DFT results

r²SCAN predicts that RhCu$_{2}$Au (P4/mmm) has a permittivity at 633 nm (ε1) of -10 and a permittivity at 633 nm (ε2) of 20.